{"compound": "o-hafnium oxide", "space_group": "Pca2₁, orthorhombic", "system": "complex formed by titanium incorporated on the hafnium sublattice and silicon incorporated on the hafnium sublattice (TiHf–SiHf), charge +1, spin 1/2, about C1 symmetry, nucleus: Hf with 7 O at 2.08 to 2.25 Å, 3.64 Å from the atom with the most spin", "method": "DD-PBE0 on HSE06 geometries", "remark": "a lower, rearranged state exists; the electron may be partly the host's own; the isotropic part lacks core polarization", "¹⁷⁷Hf isotropic hyperfine parameter a_iso [MHz]": -7.00, "axial part (A∥ − A_iso)/2 of the ¹⁷⁷Hf hyperfine tensor [MHz]": 0.20}